Calculated properties

[r²SCAN] Yb2RuH6 (space group Fm-3m, cubic): Yb-projected mean phonon frequency = 87 cm^-1, Ru-projected mean phonon frequency = 184 cm^-1, H-projected mean phonon frequency = 1043 cm^-1
[r2SCAN+U] U(PO4)Cl (space group Cmcm): U-projected mean phonon frequency = 120 cm^-1, P-projected mean phonon frequency = 646 cm^-1, O-projected mean phonon frequency = 481 cm^-1, Cl-projected mean phonon frequency = 160 cm^-1
[r²SCAN] Cu2MgCr4S8 (space group R-3m): Cu-projected mean phonon frequency = 119 cm^-1, Mg-projected mean phonon frequency = 237 cm^-1, Cr-projected mean phonon frequency = 232 cm^-1, S-projected mean phonon frequency = 271 cm^-1
[r²SCAN] BeB2C2 (space group Pmmn): Be-projected mean phonon frequency = 504 cm^-1, B-projected mean phonon frequency = 801 cm^-1, C-projected mean phonon frequency = 779 cm^-1
[r²SCAN] CaRh2O4 (space group Pnma, orthorhombic): Ca-projected mean phonon frequency = 228 cm^-1, Rh-projected mean phonon frequency = 252 cm^-1, O-projected mean phonon frequency = 476 cm^-1
[r²SCAN] Mg2ZnN2 (space group I4/mmm, tetragonal): Mg-projected mean phonon frequency = 302 cm^-1, Zn-projected mean phonon frequency = 186 cm^-1, N-projected mean phonon frequency = 483 cm^-1
[r2SCAN+rVV10] Sr4As2O (space group I4/mmm, tetragonal): Sr-projected mean phonon frequency = 112 cm^-1, As-projected mean phonon frequency = 118 cm^-1, O-projected mean phonon frequency = 313 cm^-1
[r2SCAN+rVV10] NaOH·H2O (space group Pbca, orthorhombic): Na-projected mean phonon frequency = 191 cm^-1, O-projected mean phonon frequency = 353 cm^-1, H-projected mean phonon frequency = 1655 cm^-1
[r²SCAN] WAl5 (space group P6322): W-projected mean phonon frequency = 141 cm^-1, Al-projected mean phonon frequency = 282 cm^-1
[r²SCAN] Ba4RhO6 (space group R-3c, rhombohedral): Ba-projected mean phonon frequency = 103 cm^-1, Rh-projected mean phonon frequency = 232 cm^-1, O-projected mean phonon frequency = 329 cm^-1
[r2SCAN+U] Cs2KCoF6 (space group Immm, orthorhombic): Cs-projected mean phonon frequency = 62 cm^-1, K-projected mean phonon frequency = 157 cm^-1, Co-projected mean phonon frequency = 279 cm^-1, F-projected mean phonon frequency = 236 cm^-1
[r²SCAN] Zn4MnSe5 (space group R3m, rhombohedral): Zn-projected mean phonon frequency = 145 cm^-1, Mn-projected mean phonon frequency = 167 cm^-1, Se-projected mean phonon frequency = 157 cm^-1
[r²SCAN] AgRuO4 (space group I41/a, tetragonal): Ag-projected mean phonon frequency = 79 cm^-1, Ru-projected mean phonon frequency = 244 cm^-1, O-projected mean phonon frequency = 395 cm^-1
[r²SCAN] leningradite PbCu3V2O8Cl2: Pb-projected mean phonon frequency = 63 cm^-1, Cu-projected mean phonon frequency = 193 cm^-1, V-projected mean phonon frequency = 410 cm^-1, O-projected mean phonon frequency = 439 cm^-1, Cl-projected mean phonon frequency = 134 cm^-1
[r²SCAN] Ba2CuUO6 (space group I4/m, tetragonal): Ba-projected mean phonon frequency = 93 cm^-1, Cu-projected mean phonon frequency = 199 cm^-1, U-projected mean phonon frequency = 170 cm^-1, O-projected mean phonon frequency = 343 cm^-1
[r²SCAN] Ba2CaWO6 (barium calcium tungstate) (space group C2/m, monoclinic): Ba-projected mean phonon frequency = 92 cm^-1, Ca-projected mean phonon frequency = 265 cm^-1, W-projected mean phonon frequency = 190 cm^-1, O-projected mean phonon frequency = 386 cm^-1
[r²SCAN] Li3LaY2Se6 (space group C2/m, monoclinic): Li-projected mean phonon frequency = 171 cm^-1, La-projected mean phonon frequency = 111 cm^-1, Y-projected mean phonon frequency = 140 cm^-1, Se-projected mean phonon frequency = 128 cm^-1
[r²SCAN] BaB2Se6 (space group Cmce): Ba-projected mean phonon frequency = 54 cm^-1, B-projected mean phonon frequency = 571 cm^-1, Se-projected mean phonon frequency = 149 cm^-1
[r2SCAN+U] Ca2NiWO6 (space group P21/c): Ca-projected mean phonon frequency = 212 cm^-1, Ni-projected mean phonon frequency = 220 cm^-1, W-projected mean phonon frequency = 195 cm^-1, O-projected mean phonon frequency = 440 cm^-1
[r2SCAN+rVV10] KGa2Cl7 (space group Pna21, orthorhombic): K-projected mean phonon frequency = 86 cm^-1, Ga-projected mean phonon frequency = 192 cm^-1, Cl-projected mean phonon frequency = 172 cm^-1
[r²SCAN] YCu2Si2 (space group I4/mmm, tetragonal): Y-projected mean phonon frequency = 148 cm^-1, Cu-projected mean phonon frequency = 156 cm^-1, Si-projected mean phonon frequency = 316 cm^-1
[r2SCAN+rVV10] claudetite (arsenic(III) oxide): As-projected mean phonon frequency = 233 cm^-1, O-projected mean phonon frequency = 437 cm^-1
[r2SCAN+U] σ-Ni2P2O7 (space group P21/c): Ni-projected mean phonon frequency = 203 cm^-1, P-projected mean phonon frequency = 651 cm^-1, O-projected mean phonon frequency = 533 cm^-1
[r²SCAN] EuCu2Ge2 (space group I4/mmm, tetragonal): Eu-projected mean phonon frequency = 97 cm^-1, Cu-projected mean phonon frequency = 137 cm^-1, Ge-projected mean phonon frequency = 165 cm^-1